Calculated properties

With r2SCAN-D4//ωB97X-D3(BJ), we obtain for the post-reaction complex of the ligand exchange AlH(CH$_{3}$)$_{2}$ + SnCl$_{4}$ → AlH(CH$_{3}$)Cl + Sn(CH$_{3}$)Cl$_{3}$ in the gas phase (multiplicity = 1) (remark: not checked against measurements) a H(298 K) − ΣH(free reactants, 298 K) of -155.7 kJ/mol.
Calculations on the Sn$_{Si}$–Na$_{i}$ complex in α-quartz SiO$_{2}$ (minimum-energy configuration at every charge state) with DFT (r2SCAN) (remark: not checked against measurements) yield a minimum eigenvalue of the elastic dipole tensor P(q = +1), electron chemical potential at the VBM (positive for a defect that expands the host) of 0.5 eV, a middle eigenvalue of the elastic dipole tensor, charge state +1, E$_{F}$ at the valence band maximum (positive for lattice expansion) of 6.1 eV and a largest principal value of the elastic dipole tensor in charge state +1 with the Fermi level at the VBM (positive for lattice expansion) of 11.9 eV.